DFT results

According to LDA, wurtzite ZnO with Li on 4.17% of the cation sites and Sc on 4.17% of the cation sites (stress-free, one quasi-random Zn44Li2Sc2O48 cell, single domain) (remark: not checked against measurements) has an elastic stiffness coefficient c11 (Voigt notation) of 209 GPa, an elastic stiffness coefficient c12 (Voigt notation) of 130 GPa, an elastic stiffness coefficient c13 (Voigt notation) of 117 GPa, an elastic stiffness coefficient c33 (Voigt notation) of 215 GPa and an elastic stiffness coefficient c44 (Voigt notation) of 37 GPa.
At the r2SCAN+rVV10 level, Au on In's site in zinc-blende InAs (F-43m) (remark: this charge state isn't settled) shows a distance between Au and its nearest neighbor As in the 0 charge state of 2.50 angstrom and a magnitude of the Au displacement from its lattice site for defect charge 0 of 0.06 angstrom.
According to HSE06-D3(BJ)//r2SCAN+rVV10, the reaction Ga* + SiCl4(g) → [1 Si in Ga's place, with 1 Cl adsorbed]* + GaCl3(g) at a top Ga atom (originally bonded to 3 O) on bare β-Ga2O3(010) (1.37 nm² cell) (remark: not checked against measurements; the surface is metastable, as it has a lower form) has a ΔE_rxn of the conversion of -3.34 eV.
According to r2SCAN, wurtzite Al0.67Sc0.33N with Ca on 2.08% of the cation sites and Hf on 2.08% of the cation sites (stress-free, one quasi-random Al30Sc16HfCaN48 cell, lowest unconstrained path found for polarization reversal in 48 formula units) (remark: not checked against measurements; its saddle is one of uniform reversal) has a barrier height for polarization switching of 79.1 meV per formula unit.